{"formula": "FeAsO4", "sg": "P-1, No. 2", "case": "neutral lithium at an interstitial site, 36-atom host supercell, chemical potentials taken from the elemental phases", "xc": "r²SCAN+rVV10", "remark": "doubtful: it includes the strain energy of another functional's geometry", "formation energy [eV]": -2.80}